Simulation summary

When the reaction O-H* + HBpin → O-B(pin)* + H2 (HBpin = pinacolborane) on amorphous SiO2 with 4.1 OH/nm² (simulation cell cross-section 1.45 nm²) is calculated with r2SCAN+rVV10 (remark: one patch of a glass that a learned potential made; the slab has a lower form), the length of the new B-O bond in the product is 1.37 Å.